Ta₃CuPd [Fmm2] by EAM (force field) → ΔE_mix vs. I4/mmm Ta₃Pd₂ and I4/mmm Ta₃Cu₂ -4.982 meV per atom